Computed values

* a shorted capacitor of polar (Pca21) Hf0.5Zr0.5O2 (111) between Ru(0001) electrodes, 6 cation planes thick, ordered alloy, hcp Ru strained to fit the film, abrupt single-domain model, polarization counted from cubic fluorite, with In in place of all the outermost cations and 1/2 O removed for each outermost cation at its top interface, polarized toward the top interface, at the interface that the polarization points away from: r²SCAN+rVV10 (remark: not checked against measurements) density of atomic contacts across the interface between film-side O and electrode-side Ru 11.0 per nm², shortest O(film)–Ru(electrode) distance 1.97 Å, average O(film)–Ru(electrode) bond length 2.17 Å, density of atomic contacts across the interface between film-side Zr and electrode-side Ru 17.7 per nm², shortest Zr(film)–Ru(electrode) distance 3.00 Å, average Zr(film)–Ru(electrode) bond length 3.47 Å